Calculated properties

Q: What does r2SCAN-D4/SMD//B3LYP-D4 give for HF-mediated Si–Ge bond scission in the SiGe model cluster Si(GeH3)(OH)2-GeH3 in water (associative pathway, 6 additional explicit waters, etchant concentration 1 mol/L) (remark: this method missed its lab check)?
A: The ΔG of the reactant complex vs. separated reactants (25 °C) is 8.3 kJ/mol, the Gibbs energy of activation Δ‡G for TS1 measured from the isolated reactants (formation of the Si-F bond, 25 °C) is 48.5 kJ/mol, the free energy of intermediate 1 (adduct) at 25 °C with respect to the separated reactants is 32.9 kJ/mol, the ΔG(isolated reactants → transition state 2) for cleavage of the Si–Ge bond at 25 °C is 40.4 kJ/mol, the G_rel of intermediate 2 after bond scission and attachment of a new group to the center (25 °C, reference: separated reactants) is 20.3 kJ/mol and the free energy of the H-transfer transition state TS3 relative to the isolated reactants at 25 °C is 18.9 kJ/mol.

Task: estimate the PBE0-D3(BJ)/SMD//B3LYP-D4 result for the reaction of the silicon oxynitride model cluster Si(NHSiH3)(OSiH3)(OH)-OSiH3 with HF in water to break the Si–O bond (associative pathway, 3 additional explicit waters, etchant concentration 1 mol/L) (remark: this method missed its lab check).
Answer: ΔG of the reactant complex vs. separated reactants (25 °C) 16.2 kJ/mol

Task: estimate the PBE0-D3(BJ)/SMD//B3LYP-D4 result for Si–Ge bond scission in SiH(OH)2-GeH3, a molecular model of SiGe, via acidic hydrolysis with H3O⁺ in water (3 more waters included explicitly, 1 mol dm⁻³ etchant, proceeds directly with no adduct) (remark: this method missed its lab check; probably too high, as the hydronium must stay beside the bond).
Answer: ΔG of the reactant complex vs. separated reactants (25 °C) 25.5 kJ/mol, Gibbs free energy of the first transition state (Si–O formation, Si–Ge cleavage and H transfer) relative to the separated reactants at 25 °C 121.0 kJ/mol, ΔG(INT) relative to isolated reactants (bond cleaved, new group on central atom, T = 25 °C) 94.4 kJ/mol, Gibbs energy ΔG at 25 °C of transition state 2 (2 hydrogen transfers) referenced to infinitely separated reactants 90.6 kJ/mol and Gibbs free energy change from the separated reactants to the product complex at 25 °C -43.5 kJ/mol

Task: estimate the PBE0-D3(BJ)/SMD//B3LYP-D4 result for Si(SiH3)(OH)2-H + OH⁻ + N(CH3)4⁺ (aq), Si-H bond cleavage (Si cluster) (associative route in 1 M pre-associated etchant with 3 extra explicit solvent waters) (remark: this method missed its lab check).
Answer: ΔG of the reactant complex vs. separated reactants (25 °C) -18.8 kJ/mol, ΔG of the adduct intermediate with respect to the separate reactants at 25 °C 6.5 kJ/mol, Gibbs energy change from the separated reactants to transition state 2 (Si–H bond scission accompanied by hydrogen transfer) at 25 °C 26.6 kJ/mol and Gibbs free energy change from the separated reactants to the product complex at 25 °C -101.1 kJ/mol

Task: estimate the ωB97M-V/SMD//B3LYP-D4 result for HCl-mediated W–O bond scission in the WO3 model cluster WO2(OH)-OWO2OH in water (microsolvated by 3 additional H2O, c(preassociated etchant) = 1 mol/L, entering ligand first adds to the metal center) (remark: this method missed its lab check; includes the metal's uptake of water; the metal may hold too few waters; forms with a further bridge, which can be much lower, were left out).
Answer: ΔG of the reactant complex vs. separated reactants (25 °C) -32.4 kJ/mol, G_rel of the intermediate after coordination of a new non-water ligand to the metal and before bond cleavage (25 °C, reference: separated reactants) -53.5 kJ/mol, ΔG(isolated reactants → transition state 2) for cleavage of the W–O bond at 25 °C -6.8 kJ/mol and Gibbs free energy change from the separated reactants to the product complex at 25 °C -22.6 kJ/mol

Task: estimate the ωB97M-V/C-PCM//B3LYP-D4 result for Si–O scission in SiF3-OH by H2PO4⁻(aq) (associative pathway, 3 additional explicit waters, etchant concentration 1 mol/L) (remark: this method missed its lab check).
Answer: ΔG of the reactant complex vs. separated reactants (25 °C) -2.5 kJ/mol, Gibbs energy of activation Δ‡G for TS1 measured from the isolated reactants (formation of the Si-O bond, 25 °C) 5.5 kJ/mol, free energy of intermediate 1 (adduct) at 25 °C with respect to the separated reactants -23.5 kJ/mol, ΔG of the second intermediate vs. separated reactants (adduct, 25 °C) 5.0 kJ/mol, ΔG‡ for Si-O bond cleavage via TS3 measured from the separated reactants at 25 °C 19.2 kJ/mol and Gibbs free energy change from the separated reactants to the product complex at 25 °C 13.6 kJ/mol

Q: What does ωB97M-V/SMD//B3LYP-D4 give for the splitting of the Si–Si linkage in SiHF2-SiH3 (a molecular model of silicon) by the combined action of HF and H3O⁺ in water (associative route in 1 M pre-associated etchant with 3 extra explicit solvent waters) (remark: this method missed its lab check)?
A: The ΔG of the reactant complex vs. separated reactants (25 °C) is 32.0 kJ/mol, the Gibbs energy of activation Δ‡G for TS1 measured from the isolated reactants (formation of the Si-F bond, 25 °C) is 36.6 kJ/mol, the ΔG of the adduct intermediate with respect to the separate reactants at 25 °C is 36.0 kJ/mol, the TS2 free energy referenced to the infinitely separated reactants (Si–Si bond rupture and H transfer, 25 °C) is 110.2 kJ/mol and the Gibbs free energy change from the separated reactants to the product complex at 25 °C is -94.3 kJ/mol.

Q: What does PBE0-D3(BJ)/SMD//B3LYP-D4 give for hydrolysis of the Sn-O bond of SnF3-OSi(OH)3 under acidic conditions with H3O⁺ in aqueous solution (cluster model of a silicate of Sn) (hydrolysis reaction, 3 additional explicit waters, etchant concentration 1 mol/L) (remark: this method missed its lab check; includes the metal's uptake of water; the metal may hold too few waters; forms with a further bridge, which can be much lower, were left out)?
A: The ΔG of the reactant complex vs. separated reactants (25 °C) is -77.1 kJ/mol, the ΔG_TS relative to the free reactants for Sn–O bond scission at 25 °C is -18.7 kJ/mol and the Gibbs free energy change from the separated reactants to the product complex at 25 °C is -71.1 kJ/mol.

Task: estimate the DLPNO-CCSD(T)/CBS//B3LYP-D4 plus ωB97M-V/SMD solvation result for Si-C bond rupture in the Si(OH)3-CH2F model cluster by acid hydrolysis with H3O⁺(aq), representing a pristine or plasma-processed low-k film (associative pathway, 3 additional explicit waters, etchant concentration 1 mol/L) (remark: this method missed its lab check; probably too high, as the hydronium must stay beside the bond).
Answer: ΔG of the reactant complex vs. separated reactants (25 °C) 32.2 kJ/mol, Gibbs energy of activation Δ‡G for TS1 measured from the isolated reactants (formation of the Si-O bond, 25 °C) 65.2 kJ/mol, ΔG of the adduct intermediate with respect to the separate reactants at 25 °C 55.5 kJ/mol, Gibbs energy at 25 °C of the second activated complex (Si–C bond scission and 2 hydrogen transfers) taking the separated reactants as zero 201.2 kJ/mol and Gibbs free energy change from the separated reactants to the product complex at 25 °C -70.5 kJ/mol

Q: What does ωB97M-V/SMD//B3LYP-D4 give for the hydrolytic cleavage in water of the silicon–chlorine bond on a halogen-etched silicon surface modeled as a Si(SiH3)3–Cl cluster (2 additional explicit water molecules, pure water, associative mechanism) (remark: this method missed its lab check)?
A: The ΔG of the reactant complex vs. separated reactants (25 °C) is 22.0 kJ/mol, the ΔG of the adduct intermediate with respect to the separate reactants at 25 °C is 17.0 kJ/mol, the ΔG‡ of the second TS (Si–Cl scission with H transfer, 25 °C) measured from the separated reactants is 30.8 kJ/mol and the Gibbs free energy change from the separated reactants to the product complex at 25 °C is 25.8 kJ/mol.

Task: estimate the ωB97M-V/C-PCM//B3LYP-D4 result for the HF-mediated cleavage, with HCl, of the Si–N bond in the SiO_xN_y cluster Si(OSiH3)3–NHSiH3 in aqueous solution (associative route in 1 M pre-associated etchant with 3 extra explicit solvent waters) (remark: this method missed its lab check).
Answer: ΔG of the reactant complex vs. separated reactants (25 °C) 17.3 kJ/mol, G(TS1) − ΣG(isolated reactants) at 25 °C (Si–F bond formation and 2 H transfers) 32.4 kJ/mol, ΔG of the adduct intermediate with respect to the separate reactants at 25 °C -1.4 kJ/mol, ΔG(isolated reactants → transition state 2) for cleavage of the Si–N bond at 25 °C 13.4 kJ/mol and Gibbs free energy change from the separated reactants to the product complex at 25 °C -58.1 kJ/mol

Task: estimate the ωB97M-V/C-PCM//B3LYP-D4 result for the aqueous cleavage of the Ge-O bond of Ge(OH)3-OSiH3 (a cluster model of SiGe's oxide) by acid hydrolysis with H3O⁺ (2 further explicit waters, etchant at 1 mol/L, associative path) (remark: this method missed its lab check; probably too high, as the hydronium must stay beside the bond).
Answer: ΔG of the reactant complex vs. separated reactants (25 °C) 30.1 kJ/mol, free energy of intermediate 1 (adduct) at 25 °C with respect to the separated reactants 41.4 kJ/mol, ΔG of TS2 vs. separated reactants (H transfer, 25 °C) 51.1 kJ/mol, ΔG of the second intermediate vs. separated reactants (adduct, 25 °C) 39.5 kJ/mol, Gibbs energy ΔG at 25 °C of transition state 3 (germanium–oxygen bond cleavage accompanied by hydrogen transfer) referenced to infinitely separated reactants 48.0 kJ/mol and Gibbs free energy change from the separated reactants to the product complex at 25 °C 47.4 kJ/mol

Q: What does PBE0-D3(BJ)/SMD//B3LYP-D4 give for the aqueous oxidation of the Si-Si bond of Si(OH)3-SiH2CH3 (a cluster model of carbon-doped silicon) by HO2⁻ (stepwise oxidation mechanism, 3 additional explicit waters, etchant concentration 1 mol/L) (remark: this method missed its lab check)?
A: The ΔG of the reactant complex vs. separated reactants (25 °C) is -15.9 kJ/mol, the Gibbs energy of activation Δ‡G for TS1 measured from the isolated reactants (formation of the Si-O bond, 25 °C) is 31.4 kJ/mol, the ΔG of the adduct intermediate with respect to the separate reactants at 25 °C is 10.4 kJ/mol, the free energy of the second transition state (Si–O bond forming, Si–Si and O–O bonds breaking, hydrogen transfer) with respect to the isolated reactants at 25 °C is 26.1 kJ/mol and the Gibbs free energy change from the separated reactants to the product complex at 25 °C is -549.9 kJ/mol.

Task: estimate the DLPNO-CCSD(T)/CBS//B3LYP-D4 plus ωB97M-V/SMD solvation result for the aqueous cleavage of the Si-O bond of Si(OH)2F-OH by HO2⁻ (keeping its O-O bond) (3 further explicit waters, etchant at 1 mol/L, associative path) (remark: this method missed its lab check).
Answer: ΔG of the reactant complex vs. separated reactants (25 °C) -17.7 kJ/mol, Gibbs energy of activation Δ‡G for TS1 measured from the isolated reactants (formation of the Si-O bond, 25 °C) 12.6 kJ/mol, ΔG of the adduct intermediate with respect to the separate reactants at 25 °C -21.7 kJ/mol, ΔG‡ of the second TS (Si–O scission with H transfer, 25 °C) measured from the separated reactants 40.6 kJ/mol and Gibbs free energy change from the separated reactants to the product complex at 25 °C -4.6 kJ/mol

Task: estimate the ωB97M-V/SMD//B3LYP-D4 result for the aqueous cleavage of the Ge-O bond of GeF3-OSi(OH)3 (a cluster model of a silicate of Ge) by water (3 further explicit waters, in pure water, associative path) (remark: this method missed its lab check).
Answer: ΔG of the reactant complex vs. separated reactants (25 °C) 5.0 kJ/mol, Gibbs energy of activation Δ‡G for TS1 measured from the isolated reactants (formation of the Ge-O bond, 25 °C) 9.5 kJ/mol, free energy of intermediate 1 (adduct) at 25 °C with respect to the separated reactants -30.5 kJ/mol, ΔG of TS2 vs. separated reactants (Ge–O formation, 25 °C) -19.2 kJ/mol, ΔG of the second intermediate vs. separated reactants (adduct, 25 °C) -58.4 kJ/mol and G(TS3, 2 H transfers) − ΣG(isolated reactants) at 25 °C -26.4 kJ/mol

Q: What does PBE0-D3(BJ)/SMD//B3LYP-D4 give for the aqueous cleavage of the Cd-Te bond of Cd(OH)(H2O)2-TeH (a cluster model of CdTe) by acid hydrolysis with H3O⁺ (3 further explicit waters, etchant at 1 mol/L, hydrolysis) (remark: this method missed its lab check; a structure keeps a stray imaginary mode; includes the metal's uptake of water; the metal may hold too few waters)?
A: The ΔG of the reactant complex vs. separated reactants (25 °C) is -50.6 kJ/mol, the ΔG(separated reactants → TS, 25 °C) for concerted Cd–O formation and Cd–Te cleavage is 13.6 kJ/mol and the Gibbs free energy change from the separated reactants to the product complex at 25 °C is -1.0 kJ/mol.

Task: estimate the LC-ωPBE-D3(BJ)/SMD//B3LYP-D4 result for Si–O bond cleavage in SiF3-OAl(OH)2(H2O) (aluminum silicate cluster model) by HF with H3O⁺ in aqueous solution (associative route in 1 M pre-associated etchant with 3 extra explicit solvent waters) (remark: this method missed its lab check; includes the metal's uptake of water; the metal may hold too few waters; forms with a further bridge, which can be much lower, were left out).
Answer: ΔG of the reactant complex vs. separated reactants (25 °C) -64.8 kJ/mol, Gibbs energy of activation Δ‡G for TS1 measured from the isolated reactants (formation of the Si-F bond, 25 °C) -42.9 kJ/mol, free energy of intermediate 1 (adduct) at 25 °C with respect to the separated reactants -65.0 kJ/mol, Gibbs energy ΔG at 25 °C of transition state 2 (2 hydrogen transfers) referenced to infinitely separated reactants -31.6 kJ/mol, ΔG of the second intermediate vs. separated reactants (adduct, 25 °C) -43.0 kJ/mol and free energy of the Si–O bond-forming transition state TS3 relative to the isolated reactants at 25 °C -30.4 kJ/mol

Task: estimate the LC-ωPBE-D3(BJ)/SMD//B3LYP-D4 result for cleavage of the Si–O bond in Si(CH3)(OH)2-OSiH3, a molecular model of low-k organosilicate glass, by the OH⁻ ion in water (associative pathway, 6 additional explicit waters, etchant concentration 1 mol/L) (remark: this method missed its lab check).
Answer: ΔG of the reactant complex vs. separated reactants (25 °C) -14.8 kJ/mol, Gibbs energy of activation Δ‡G for TS1 measured from the isolated reactants (formation of the Si-O bond, 25 °C) 50.4 kJ/mol, ΔG of the adduct intermediate with respect to the separate reactants at 25 °C 29.2 kJ/mol, ΔG(isolated reactants → transition state 2) for cleavage of the Si–O bond at 25 °C 42.2 kJ/mol and Gibbs free energy change from the separated reactants to the product complex at 25 °C -11.5 kJ/mol

Q: What does r2SCAN-D4/SMD//B3LYP-D4 give for Ge–Si bond scission in GeH2(OH)-SiH3, a molecular model of SiGe, via acidic hydrolysis with H3O⁺ in water (3 more waters included explicitly, 1 mol dm⁻³ etchant, proceeds directly with no adduct) (remark: this method missed its lab check; probably too high, as the hydronium must stay beside the bond)?
A: The ΔG of the reactant complex vs. separated reactants (25 °C) is 16.8 kJ/mol, the ΔG‡ relative to separated reactants (Ge–O forming, Ge–Si breaking, 4 H transfers, 25 °C) is 181.0 kJ/mol and the Gibbs free energy change from the separated reactants to the product complex at 25 °C is 3.8 kJ/mol.

Q: What does ωB97M-V/C-PCM//B3LYP-D4 give for the Si–C bond-breaking reaction between H2O and the organosilicate low-k model compound Si(OH)3-CH3 in the aqueous phase (etchant at 1 mol/L, no additional explicit waters, direct adduct-free path) (remark: this method missed its lab check)?
A: The ΔG of the reactant complex vs. separated reactants (25 °C) is 7.8 kJ/mol, the Gibbs energy of the transition state relative to the separated reactants (Si-O forming, Si-C breaking and H transfer, 25 °C) is 211.0 kJ/mol and the Gibbs free energy change from the separated reactants to the product complex at 25 °C is -80.8 kJ/mol.

Task: estimate the ωB97M-V/C-PCM//B3LYP-D4 result for H3PO4-mediated Sc–O bond scission in the Sc2O3 model cluster ScCl2(H2O)-OSc(OH)2(H2O) in water (1 M etchant, 3 more waters treated explicitly, bond from the metal to the incoming group forms first) (remark: this method missed its lab check; includes the metal's uptake of water; the metal may hold too few waters; forms with a further bridge, which can be much lower, were left out).
Answer: ΔG of the reactant complex vs. separated reactants (25 °C) -124.6 kJ/mol, Gibbs energy of activation Δ‡G for TS1 measured from the isolated reactants (formation of the Sc-O bond, 25 °C) -122.2 kJ/mol, free-energy difference at 25 °C (first intermediate, with the bond intact and a non-water entering group attached to the metal, minus separated reactants) -192.9 kJ/mol, free energy of intermediate 2, with the bond unbroken and a new non-aqua ligand on the metal centre, relative to the isolated reactants at 25 °C -137.5 kJ/mol, ΔG‡ for Sc-O bond cleavage via TS3 measured from the separated reactants at 25 °C -142.1 kJ/mol and Gibbs free energy change from the separated reactants to the product complex at 25 °C -171.9 kJ/mol

Task: estimate the PBE0-D3(BJ)/SMD//B3LYP-D4 result for NH3-assisted H2O cleavage in water of the Si-O bond of the SiGe-oxide cluster model Si(OH)3-OGe(OH)3 (associative pathway, 3 additional explicit waters, etchant concentration 1 mol/L) (remark: this method missed its lab check).
Answer: ΔG of the reactant complex vs. separated reactants (25 °C) -10.6 kJ/mol, G_rel of the Si–O bond-forming, H-transfer transition state TS1 (25 °C, zero at separated reactants) 46.5 kJ/mol, ΔG of the adduct intermediate with respect to the separate reactants at 25 °C 27.5 kJ/mol, ΔG(isolated reactants → transition state 2) for cleavage of the Si–O bond at 25 °C 52.3 kJ/mol and Gibbs free energy change from the separated reactants to the product complex at 25 °C 4.8 kJ/mol

Task: estimate the ωB97M-V/SMD//B3LYP-D4 result for the aqueous cleavage of the Ge-Ge bond of GeH2(GeH3)-GeH3 (a cluster model of germanium) by HF2⁻ (no further explicit waters, etchant at 1 mol/L, direct path with no adduct) (remark: this method missed its lab check; with so few waters the separated reactants lie too high, so the etchant seems too reactive).
Answer: ΔG of the reactant complex vs. separated reactants (25 °C) 24.8 kJ/mol, Gibbs energy at 25 °C of transition state 1 (Ge–F formation with Ge–Ge scission) with respect to the infinitely separated reactants 131.8 kJ/mol, ΔG(INT) relative to isolated reactants (bond cleaved, new group on central atom, T = 25 °C) 120.6 kJ/mol, ΔG of TS2 vs. separated reactants (H transfer, 25 °C) 124.6 kJ/mol and Gibbs free energy change from the separated reactants to the product complex at 25 °C 29.5 kJ/mol

Q: What does LC-ωPBE-D3(BJ)/SMD//B3LYP-D4 give for the aqueous cleavage of the Si-N bond of Si(OH)F2-NHSiH3 (a cluster model of silicon nitride) by H3PO4 with H3O⁺ (3 further explicit waters, etchant at 1 mol/L, its parts already together, associative path) (remark: this method missed its lab check)?
A: The ΔG of the reactant complex vs. separated reactants (25 °C) is 28.4 kJ/mol, the Gibbs energy of activation Δ‡G for TS1 measured from the isolated reactants (formation of the Si-O bond, 25 °C) is 55.7 kJ/mol, the free energy of intermediate 1 (adduct) at 25 °C with respect to the separated reactants is 29.4 kJ/mol, the ΔG of TS2 vs. separated reactants (H transfer, 25 °C) is 39.5 kJ/mol, the ΔG of the second intermediate vs. separated reactants (adduct, 25 °C) is -3.9 kJ/mol and the Gibbs free energy change from the separated reactants to the product complex at 25 °C is -37.0 kJ/mol.